Simulation summary

U4ReOsAl6 (P-3m1, #164) by rVV10 → volume 18.7 Å³/atom
ilmenite-type ZnSiO3 (R-3), Ru substituting for Si, 1 in 8 by r2SCAN (remark: doubtful) → largest spin moment on one atom 1.267 μB
TiMoAlN (P-3m1), Cl substituting for N (next to 6 Mo), 1 in 8 by HSEsol+SOC → density of states within about 0.4 eV of the Fermi level 0.367 states/eV per atom
VWSi4(101) (P4/mmm, #123), 8.8 Å film by PET-MAD-S 1.6 (machine-learned potential) → surface energy 2.44 J/m2
Y2IrNi (P4/mmm, #123) by r2SCAN → lattice constant a 4.793 Å, lattice constant c 3.414 Å
Sr2AgBi (Fm-3m, #225) by HSE12s (remark: doubtful: the gap is so narrow that the bands may be crossed or inverted) → computed smallest direct gap 0.052 eV
HfZrNb2Si2 (I4mm), (100) surface, 7.6 Å film by r2SCAN+SOC → work function 3.96 eV
Y4Sb3Bi (Pm-3m, #221) by r2SCAN+D3(BJ)-ATM → computed gap between filled and empty levels 0.000 eV